DFT results

r2SCAN gives a Ni$_\text{Zr}$ center in monoclinic zirconium(IV) oxide a Q$_{Bader}$(Ni), q = +2 of 1.59 e, a Q$_{Bader}$(Ni), q = 0 of 1.56 e, a Q$_{Bader}$(Ni), q = -1 of 1.47 e, a Q$_{Bader}$(Ni), q = -2 of 1.33 e and a Q$_{Bader}$(Ni), q = -3 of 0.83 e.
r²SCAN+rVV10 gives interstitial Ni in wurtzite CdSe in P63mc a Q$_{Bader}$(Ni), q = +2 of 0.63 e, a Q$_{Bader}$(Ni), q = +1 of 0.36 e and a Q$_{Bader}$(Ni), q = 0 of 0.10 e.
r²SCAN+rVV10 predicts that a top Ni atom (originally bonded to 5 Cl) carrying 2 NMe3 on NiCl$_{2}$(10$\bar{1}$4) slab (in-plane supercell area: 1.44 nm2) has a Bader net atomic charge (NAC) of Ni of 1.14 e, a Σq_Bader over the ligands of 0.30 e, a distance the Ni atom is displaced outwards of 1.53 Å, a bond length from the Ni atom to its nearest bonded surface atom of 2.34 Å and a number of bonds anchoring the nickel atom to the surface that remain of 3.
r2SCAN predicts that a Ni$_\text{In}$ center in cubic diindium trioxide (substitutional site 8a, coordination number 6 with O ligands, mean bond length at the site 2.18 Å) has a Q$_{Bader}$(Ni), q = +1 of 1.56 e, a Q$_{Bader}$(Ni), q = 0 of 1.47 e and a Q$_{Bader}$(Ni), q = -1 of 1.31 e.
r²SCAN+rVV10 gives Ni on Ge's site in α-GeTe in R3m a Q$_{Bader}$(Ni), q = 0 of 0.46 e and a Q$_{Bader}$(Ni), q = -2 of -0.04 e.
r²SCAN+rVV10 gives a Ni$_\text{Mo}$ center in 2H-moly disulfide (remark: this charge state isn't settled) a Q$_{Bader}$(Ni), q = 0 of 0.58 e, a Q$_{Bader}$(Ni), q = -1 of 0.57 e and a Q$_{Bader}$(Ni), q = -2 of 0.57 e.
r²SCAN+rVV10 predicts that a Ni$_\text{B}$ center in h-boron nitride in P6$_{3}$/mmc (remark: this charge state isn't settled) has a Q$_{Bader}$(Ni), q = +1 of 1.17 e and a Q$_{Bader}$(Ni), q = 0 of 1.18 e.
r2SCAN gives a Ni$_\text{i}$ center in magnesium monoxide (MgO) a Q$_{Bader}$(Ni), q = +3 of 1.08 e, a Q$_{Bader}$(Ni), q = +2 of 0.85 e, a Q$_{Bader}$(Ni), q = +1 of 0.37 e and a Q$_{Bader}$(Ni), q = 0 of -0.24 e.